oxygen vacancy with incorporated nitrogen near the interface between amorphous SiO2 and the amorphous InGaZnO4 beneath it (1.3 Å into the a-InGaZnO4 from interface 1) was studied in HSE06 (remark: one site in one model; a lower structure may be missing; the passivant doesn't stay bonded at the defect; includes a wider rearrangement of the stack; an unsure charge correction; not checked against measurements), where its nitrogen binding energy (positive when bound, relative to the free atom) for E_F at the top of the valence band of amorphous InGaZnO4 equals 8.10 eV and its binding energy of N relative to a free N atom (positive if bound), Fermi level at midgap of amorphous InGaZnO4 equals 4.16 eV.